DFT results

LDA gives LaY3 (space group P-6m2) a DOS within ~0.2 eV of EF of 1.960 states/eV per atom and an average band velocity magnitude at EF of 2.124 10⁵ m/s.
PBEsol predicts that Sn2Pb3Se2Te3 (space group R3m) (-1.6% uniaxial strain along [1-100]) (remark: without LO-TO splitting) has an ω_max(Γ) of 143 cm-1.